1. amorphous Zr67Hf33 oxide: r2SCAN+rVV10 (remark: a learned potential made the glass) mean Z*_Hf 5.07 e, mean Z*_O -2.57 e, mean Z*_Zr 5.17 e
2. amorphous Fe78Co12Zr10: r2SCAN meta-GGA (remark: a learned potential made the glass; some cells are partly ordered) constant-volume specific heat (harmonic approximation, 100 K) 0.235 J g⁻¹ K⁻¹, constant-volume specific heat (harmonic approximation, 150 K) 0.314 J g⁻¹ K⁻¹, constant-volume specific heat (harmonic approximation, 200 K) 0.353 J g⁻¹ K⁻¹, constant-volume specific heat (harmonic approximation, 250 K) 0.374 J g⁻¹ K⁻¹, constant-volume specific heat (harmonic approximation, 300 K) 0.386 J g⁻¹ K⁻¹, constant-volume specific heat (harmonic approximation, 400 K) 0.399 J g⁻¹ K⁻¹